Compound	Symmetry	System	Functional	Remark	Result
an N dangling bond (backed by two Si) near the interface of Si3N4 on Si(001)	-	3.0 Å into the amorphous Si3N4 from interface 1, total charge 0, reaction: N• + H2 → N-H + H	RPBE	one path at one site in one model; the released atom ends up bonded, not free; an end point may not be fully relaxed; not checked against measurements	activation energy of the reverse reaction 1.09 eV
cyclo-CH(SiCl₃)CHCHCHCH adsorption structure on CoSi(100) with Co/Si surface termination	-	-	rev-vdW-DF2	-	change in zero-point energy upon adsorption 0.01 eV; adsorbate net charge from Bader charge analysis -0.30 e; ΔΦ_ads at an area of 1.17 nm² per adsorbate -0.41 eV; highest harmonic wavenumber of the adsorbate 3118 cm^-1
otherwise hydrogen-covered silicon (001)-(2×1) surface	-	reaction Cl* + H* → HCl(g) (recombinative desorption; both atoms leave one Si atom) with both atoms from the first of two neighbouring top atoms that aren't dimerised (SiH-Cl and GeH-H), 2.36 nm² cell	r2SCAN+rVV10	not checked against measurements	overall reaction energy, products separated 2.35 eV; reaction energy with products still adsorbed 2.09 eV; desorption energy of the gaseous product 0.26 eV
gaseous AsS	-	name: arsenic monosulfide	r2SCAN-D4//ωB97X-D3(BJ)	not checked against measurements	vertical IP 8.05 eV; IP_ad 8.02 eV; VEA 1.56 eV; AEA 1.74 eV; anion vertical electron detachment energy (VEDE) 1.82 eV
a-Al₂O₃ slab with 7.2 surface OH per nm²	-	reaction O-[C3H9Si]* + MoO2Cl2 → O-MoOCl2(O[C3H9Si])* at a full inhibitor layer of (dimethylamino)trimethylsilane (bound by SiMe3(NMe2) + H* → SiC3H9* + C2H7N; 2.7 per nm²), 1.11 nm² cell, gas at 10 Pa	transition-state theory on optB88-vdW//r2SCAN+rVV10	not checked against measurements; one patch of a glass that a learned potential made; the slab has a lower form; with estimated vibrations	lg(k/s⁻¹) for the reaction starting from the adsorbed state, 400 °C 2.4
anti-ThCr2Si2-type La₂BiO₂	-	r2SCAN structure	r2SCAN + spin-orbit coupling	-	average Fermi velocity 8.19 ×10⁵ m/s
O-precovered Ru(0001) (0.25 ML, hcp sites, 2×2)	-	O atom (bonded to H and C, and to Ru of the surface; donating an H bond to O) of intact adsorbed MeOH, coverage 0.99 per nm²	r2SCAN ΔSCF on r2SCAN+rVV10 geometries	not checked against measurements	core-level O 1s binding-energy shift (relative to O bonded to H and C in gaseous MeOH, after adding the adsorbate-free surface's work function) -0.64 eV; initial-state part of the O 1s shift (relative to O bonded to H and C in gaseous MeOH, after adding the adsorbate-free surface's work function) 2.53 eV; final-state (screening) part of the O 1s shift (relative to O bonded to H and C in gaseous MeOH, after adding the adsorbate-free surface's work function) -3.17 eV
CaHgPb	P6₃/mmc, no. 194	r2SCAN structure	HSE06 + Boltzmann transport with a constant mean free path	the same calculation in r2SCAN missed its lab check	low-field Hall coefficient R_0 for H ∥ a at T = 295 K -1.93 ×10⁻¹⁰ m³/C; weak-field ordinary Hall constant at 295 K for a c-axis field (positive if hole-like) -6.94 ×10⁻¹⁰ m³/C; orientation-averaged normal Hall coefficient at 295 K (low field, negative for n-type conduction) -3.60 ×10⁻¹⁰ m³/C